Calculated properties

## (110) O4RhTa surface (space group I41md), 7.1 Å thick film
HSE06@PBE results
ionization potential: 7.59 eV

## Ag2CsKTe4Ti (space group Pma2)
LDA results
remark: doubtful: it includes the strain energy of another functional's geometry
energy of mixing from Cs2Ag2TiTe4 and K2Ag2TiTe4 in the P42/mcm structure: 5.537 meV/atom

## Ge3SiSn2 (space group P3m1), As-for-Ge substitution (next to 1 Si and 3 Sn), substituted fraction x = 1/12
r²SCAN+SOC results
density of states within about 0.4 eV of the Fermi level: 0.144 states/eV per atom

## (100) rutile tin dioxide surface, 11.9 Å thick film
PBEsol+D3(BJ) results
remark: doubtful: it includes the strain energy of another functional's geometry
surface energy: 1.64 J/m²